1. Si(100)-(2×1), with one I on each dimer atom, etch step (*Si)2(*SiI)SiI + HI(g) → (*Si)2SiI2 + *SiHI (HI breaking the Si-Si dimer bond), 1.18 nm² cell: transition-state theory on RPBE//r²SCAN+rVV10 (remark: r2SCAN+rVV10 missed its lab check on barriers; a lower path may exist; includes the strain of a crowded layer) log10 of the gas-surface reaction rate per open site in s⁻¹ at 1 Torr and 25 °C, gas phase as the initial state -46.8, log10 of the gas-surface reaction rate per open site in s⁻¹ at 1 Torr and 250 °C, gas phase as the initial state -26.0, log10 of the gas-surface reaction rate per open site in s⁻¹ at 1 Torr and 600 °C, gas phase as the initial state -14.8